{"compound": "amorphous Al2O3 (bare surface)", "system": "etch step CH3F(g) → CH3 (on 1 O) + F (on 1 Al), with the surface's O-Al and O-Al formed, and O-Al parted (CH3F breaking its C-F bond), 1.11 nm² supercell", "method": "r2SCAN+rVV10", "remark": "one patch of a glass that a learned potential made; charges from the smooth valence density", "Bader charge of the reacting Al atom at the transition state [e]": 2.49, "Bader charge of the reacting O atom at the transition state [e]": -1.62, "Bader charge of the reacting C atom at the transition state [e]": 0.02, "Bader charge of the reacting F atom at the transition state [e]": -0.77}